Bi2SSe2 [R3m], sheet, 2 layers by HSE06+D3 (remark: doubtful) → IP 6.71 eV
BaAl2S4 (barium aluminum sulfide) [I422, #97] by HSEsol+SOC (remark: doubtful) → average electron effective mass 0.55 m₀
GeRuSc2Si [C2/m, #12] by r2SCAN meta-GGA → density of states within about 0.2 eV of the Fermi energy 0.500 states/eV per atom
ordered BaSe0.5Te0.5(010) surface [Pmmn, #59], 10.2 Å film by DFT (PBEsol) → electron affinity 2.62 eV